{"formula": "CGaTaZr", "sg": "P3m1", "xc": "MACE-MPA-0 (machine-learned potential)", "lowest optical phonon at the zone centre (negative if imaginary) [cm⁻¹]": 34.79}
{"formula": "B2SSbZr4", "sg": "P-6m2", "xc": "GGA-PBEsol", "lowest optical phonon at the zone centre (negative if imaginary) [cm⁻¹]": 88.91}
{"formula": "CdS5SeZn5", "sg": "P3m1", "xc": "PET-OMAD-S (machine-learned potential)", "lowest optical phonon at the zone centre (negative if imaginary) [cm⁻¹]": 33.20}
{"formula": "C7H13Cl2N", "sg": "P212121", "case": "at 1 GPa", "xc": "PET-OMAD-S+D3(BJ) (machine-learned potential)", "lowest optical phonon at the zone centre (negative if imaginary) [cm⁻¹]": 42.03}
{"formula": "C2H6N10O2", "sg": "P-1", "case": "at 6 GPa", "xc": "HSE06+D3(BJ)", "lowest optical phonon at the zone centre (negative if imaginary) [cm⁻¹]": 71.89}
{"formula": "AgNaS", "sg": "Cmme", "xc": "SevenNet-0 (machine-learned potential)", "lowest optical phonon at the zone centre (negative if imaginary) [cm⁻¹]": 39.58}
{"formula": "Sn6GeSi5", "sg": "P3m1", "xc": "PET-MAD-S 1.6 (machine-learned potential)", "lowest optical phonon at the zone centre (negative if imaginary) [cm⁻¹]": 27.71}
{"formula": "TaZn3", "sg": "I4/mmm", "xc": "HSEsol", "lowest optical phonon at the zone centre (negative if imaginary) [cm⁻¹]": 83.07}